DFT results

Ru(0001) (clean surface), reaction Ru(EtCp)(NC4H4) → C11H12NRu* + H* (by C-H scission; Ru(EtCp)(NC4H4) = (ethylcyclopentadienyl)(pyrrolyl)ruthenium) at a full inhibitor layer of butanethiol (bound by BuSH → C4H9S* + ½ H2; 5.7 per nm²), A = 1.57 nm², P = 10 Pa by transition-state theory on optB88-vdW//r2SCAN+rVV10 (remark: not checked against measurements; from a constrained structure, not a true saddle; the inhibitors move aside, over an unknown barrier; with estimated vibrations) => Arrhenius activation energy referenced to the adsorbed state at 250 °C 5.63 eV, log10 of the first-order rate constant for reaction of the adsorbed species, in s⁻¹, at 250 °C -41.6, log10 of the reaction probability per surface collision at 250 °C -54.0
clean (100)-oriented TiN surface, reaction MoO2Cl2 → MoO2Cl* + Cl* at a full inhibitor layer of bis(dimethylamino)dimethylsilane (bound by SiMe2(NMe2)2 → SiC4H12N* + C2H6N*; 1.1 per nm²), less one molecule per cell,, A = 1.78 nm², P = 10 Pa by transition-state theory on rev-vdW-DF2//r2SCAN+rVV10 (remark: not checked against measurements; its electronic state is in doubt; with estimated vibrations) => Arrhenius activation energy referenced to the adsorbed state at 400 °C 0.89 eV, log10 of the first-order rate constant for reaction of the adsorbed species, in s⁻¹, at 400 °C 6.6, log10 of the back-reaction rate constant in s⁻¹ at 400 °C 10.4, base-10 logarithm of the per-site forward rate in s⁻¹ at 400 °C, assuming no reverse reaction 4.2
W(110) (clean surface), reaction Mo(NMe2)4 → Mo(NMe2)3* + NMe2* (Mo(NMe2)4 = tetrakis(dimethylamido)molybdenum) at a full inhibitor layer of (dimethylamino)trimethylsilane (bound by SiMe3(NMe2) → SiC5H14N* + ½ H2; 2.0 per nm²), less one molecule per cell,, A = 1.48 nm², P = 10 Pa by transition-state theory on r2SCAN+rVV10 (remark: not checked against measurements; with estimated vibrations) => Arrhenius activation energy referenced to the adsorbed state at 250 °C 0.58 eV, log10(ν / s⁻¹) of the reaction out of the adsorbed state at 250 °C 13.1, log10 of the first-order rate constant for reaction of the adsorbed species, in s⁻¹, at 250 °C 7.5, log10 of the back-reaction rate constant in s⁻¹ at 250 °C 8.1, base-10 logarithm of the per-site forward rate in s⁻¹ at 250 °C, assuming no reverse reaction 4.1
a-SiO2 with a surface OH coverage of 4.1 per nm², reaction O-H* + AlEt3 → O-AlEt2* + C2H6 (AlEt3 = triethylaluminium) at a full inhibitor layer of (dimethylamino)trimethylsilane (bound by SiMe3(NMe2) + H* → SiC3H9* + C2H7N; 2.8 per nm²), less one molecule per cell,, A = 1.45 nm², P = 10 Pa by transition-state theory on r2SCAN+rVV10 (remark: not checked against measurements; one patch of a glass that a learned potential made; the slab has a lower form; with estimated vibrations) => Arrhenius activation energy referenced to the adsorbed state at 250 °C 0.64 eV, log10(ν / s⁻¹) of the reaction out of the adsorbed state at 250 °C 13.0, log10 of the first-order rate constant for reaction of the adsorbed species, in s⁻¹, at 250 °C 6.9, log10 of the back-reaction rate constant in s⁻¹ at 250 °C -11.4, activation energy from the local Arrhenius slope for gaseous product desorption at 250 °C 0.19 eV, log10(A_des / s⁻¹) for the gaseous product at 250 °C 14.6
amorphous Si3N4 with 4.3 NH2 and 4.3 NH per nm², reaction [C2F3O2]* + Ru(tmm)(CO)3 → [C2F3O2]Ru(tmm)(CO)2* + CO (Ru(tmm)(CO)3 = tricarbonyl(trimethylenemethane)ruthenium) at a full inhibitor layer of CF3COOH (bound by CF3COOH + NH2* → C2O2F3* + NH3; 3.4 per nm²), 1.16 nm² cell, gas at 10 Pa by transition-state theory on rev-vdW-DF2//r2SCAN+rVV10 (remark: not checked against measurements; an unconfirmed saddle; its edge-sharing tetrahedra may be unusually reactive; one patch of a glass that a learned potential made; the slab has a lower form; with estimated vibrations) => Arrhenius activation energy referenced to the adsorbed state at 250 °C 1.77 eV, log10 of the first-order rate constant for reaction of the adsorbed species, in s⁻¹, at 250 °C -3.6, log10 of the back-reaction rate constant in s⁻¹ at 250 °C 11.2, log10 of the reaction probability per surface collision at 250 °C -18.2
amorphous HfO2 with 6.7 OH per nm², reaction C6H6N* + H2 → aniline + H* at a full inhibitor layer of aniline (bound by aniline + OH* → C6H6N* + H2O; 4.2 per nm²), 1.19 nm² cell, gas at 10 Pa by transition-state theory on ωB97M-V//r2SCAN+rVV10 (remark: r2SCAN+rVV10 missed its lab check on layers' densities and losses; a lower path may exist; one patch of a glass that a learned potential made) => Arrhenius activation energy referenced to the adsorbed state at 250 °C 1.10 eV, log10 of the first-order rate constant for reaction of the adsorbed species, in s⁻¹, at 250 °C 1.1, log10 of the back-reaction rate constant in s⁻¹ at 250 °C 11.3, log10 of the reaction probability per surface collision at 250 °C -13.3
amorphous Al2O3 with 7.2 OH per nm², reaction C2H5O* + H2 → C2H6O + H* at a full inhibitor layer of iodoethane (bound by EtI + H* → C2H5* + HI; 4.5 per nm²), 1.11 nm² cell, gas at 10 Pa by transition-state theory on optB88-vdW//r2SCAN+rVV10 (remark: r2SCAN+rVV10 missed its lab check on layers' densities and losses; a lower path may exist; one patch of a glass that a learned potential made; the slab has a lower form) => Arrhenius activation energy referenced to the adsorbed state at 250 °C 1.75 eV, log10 of the first-order rate constant for reaction of the adsorbed species, in s⁻¹, at 250 °C -6.8, log10 of the back-reaction rate constant in s⁻¹ at 250 °C 12.6, log10 of the reaction probability per surface collision at 250 °C -19.6
monoclinic ZrO2(-111), hydroxylated (4.5 bridging OH per nm²), reaction O-H* + Hf(NMe2)4 → O-Hf(NMe2)3* + HNMe2 (Hf(NMe2)4 = tetrakis(dimethylamido)hafnium) at a full inhibitor layer of butanal (bound by butanal + H* → C4H9O*; 3.0 per nm²), less one molecule per cell,, A = 1.33 nm², P = 10 Pa by transition-state theory on rev-vdW-DF2//r2SCAN+rVV10 (remark: not checked against measurements; an unconfirmed saddle; with estimated vibrations) => Arrhenius activation energy referenced to the adsorbed state at 250 °C 0.47 eV, log10 of the first-order rate constant for reaction of the adsorbed species, in s⁻¹, at 250 °C 8.6, log10 of the back-reaction rate constant in s⁻¹ at 250 °C 10.0, log10 of the reaction probability per surface collision at 250 °C -2.9
Cu(111) (clean surface), reaction [CO2]H* + RuO4 → [CO2]ORuO2(OH)* at a full inhibitor layer of HCOOH (bound by HCOOH → CHO2* + ½ H2; 6.7 per nm²), A = 1.48 nm², P = 10 Pa by transition-state theory on optB88-vdW//r2SCAN+rVV10 (remark: not checked against measurements; with estimated vibrations) => Arrhenius activation energy referenced to the adsorbed state at 250 °C 1.03 eV, log10 of the first-order rate constant for reaction of the adsorbed species, in s⁻¹, at 250 °C 3.2, log10 of the back-reaction rate constant in s⁻¹ at 250 °C 1.3, log10 of the reaction probability per surface collision at 250 °C -4.6